First-principles data

r2SCAN run on Pd4CuGa (Cmmm) (remark: metallic, and in good metals electrons carry most of the heat) finished: Pugh's ductility index (B/G) = 3.08, longitudinal acoustic velocity = 4.78 km s⁻¹, transverse acoustic velocity = 2.28 km s⁻¹, Debye-averaged speed of sound = 2.56 km s⁻¹, Debye characteristic temperature = 315 K, minimum lattice thermal conductivity = 0.89 W/(m·K)